Computed values

Calculations on the Sb₄P₃O₁₆Se (021) surface (Cm, monoclinic) with r2SCAN+rVV10 (remark: perhaps lowered by a distortion) yield a surface energy σ of 0.55 J/m^2.

With r2SCAN+rVV10, we obtain for RbCuThTe₃ (Cmcm, orthorhombic) a splitting between the lowest and next conduction bands at the conduction band minimum of 0.36 eV, a minimum VB1–VB2 splitting over states near the VBM of 0.17 eV, a minimum eigenvalue of the hole effective-mass tensor of 0.32 m_0, a largest principal effective mass of holes of 6.50 m_0, an absolute VBM offset between spin channels of 0.00 eV and a splitting between the top two valence bands at the VBM of 0.25 eV.

With r2SCAN+rVV10, we obtain for the Mg₃Hg₁₂TiS₁₆ (211) surface (I-43m, cubic) a surface energy σ of 0.37 J/m^2.

With r²SCAN, we obtain for LaPr₃Co₈P₈ (P4/mmm, tetragonal) a G of 64 GPa and a Young's modulus of 162 GPa.